Calculated properties

Compound, Space group, Case, Theory, Remark, Result
alpha-quartz O2Si, -, "complex of substitutional B on the Si site and substitutional P on the Si site, charge +1, C1 symmetry, local vibrational mode: the 2nd highest of 2, in a phonon gap", HSE06 at r²SCAN's lattice, "its lab check passed, but had no case like this", mode frequency (harmonic) 1020 cm^-1
4H-CSi, -, "complex of substitutional Mg on the Si site and Si on the C site, 4H polytype, charge 0, C3v symmetry, local vibrational mode: the highest of 2, mostly of atoms other than the defect's Mg, 2-fold degenerate, in a phonon gap", HSE06 at r²SCAN's lattice, "its lab check passed, but had no case like this", mode frequency (harmonic) 701 cm^-1
α-Al2O3, R-3c, "N on O's site next to interstitial H, charge 0, C1 symmetry, local vibrational mode: the highest of 3, mainly a stretch of N-H", PBEsol at r²SCAN's lattice, -, mode frequency (harmonic) 3220 cm^-1
m-O2Zr, -, "complex of substitutional C on the O site and the H interstitial, charge +1, at a 3-fold site of O, C1 symmetry, local vibrational mode: the 3rd highest of 3, mainly a stretch of O-C", RPBE at r²SCAN's lattice, "its lab check passed, but had no case like this", mode frequency (harmonic) 854 cm^-1
β-Si3N4(0001) functionalized with NH2 at 6.0/nm² and NH at 6.0/nm², -, "band of the Hf-N stretch of NH2 bonded to Hf (mixed with the rock of NH2 bonded to Hf and Si; motion of the slab's own bonds; one mode per cell) at the reacting site after the step N-HfCl3* + NH3 → N-HfCl2(NH2)* + HCl (earlier: HfCl4 binds at N-H and loses Cl as HCl), in-plane cell area of 1.5 nm²", rev-vdW-DF2, "such values missed their lab check in r2SCAN+rVV10; the product may have lower forms; less sure, as it couples to atoms that were held", harmonic normal-mode frequency 490 cm^-1
monoclinic HfO2, -, "complex of substitutional C on the O site and substitutional S on the O site, charge -2, at a 4-fold site of O and a 3-fold site of O, C1 symmetry, local vibrational mode: the only one", RPBE at r²SCAN's lattice, "its lab check passed, but had no case like this; may lie within the host's longitudinal optical band", mode frequency (harmonic) 870 cm^-1
"Si(100)-(2×1) with 0.5 ML NH2 and 0.5 ML H (one of each on every dimer, NH2 all on one side of the row)", -, "band of the antisymmetric N-H stretch of NH2 bonded to Si (3 modes per cell) at the reacting site before the step N-H* + SiMe3(NMe2) → N-SiMe3* + HNMe2, in-plane cell area of 1.2 nm²", rev-vdW-DF2, -, intensity-weighted ⟨ν̃_harm⟩ 3456 cm^-1
GaN, -, "complex of a Ga monovacancy and the F interstitial, charge -2, Cs symmetry, local vibrational mode: the only one, mainly a stretch of N-F", PBEsol at r²SCAN's lattice, -, mode frequency (harmonic) 849 cm^-1
(2×1)-reconstructed Si0.5Ge0.5(100) surface with each dimer atom capped by a single H, -, "band of the symmetric C-H stretch of CH3 bonded to Si (3 modes per cell) at the reacting site after the step Si-H* + SiMe3(NMe2) → Si-SiMe3* + HNMe2, in-plane cell area of 1.2 nm²", PBEsol, one random arrangement of the alloy; the product may have lower forms, intensity-weighted ⟨ν̃_harm⟩ 2942 cm^-1
saturated AlN(10-10) with one Al–NH2 bond per topmost Al and one N–H bond per topmost N, -, "band of the antisymmetric deformation of CH3 bonded to N (mixed with the antisymmetric deformation of CH3 bonded to C; scissor of CH2 bonded to C and N; 7 modes per cell) at the reacting site after the step N-H* + Hf(NEtMe)4 → N-Hf(NEtMe)3* + HNEtMe, in-plane cell area of 0.9 nm²", rev-vdW-DF2, the product may have lower forms, intensity-weighted ⟨ν̃_harm⟩ 1438 cm^-1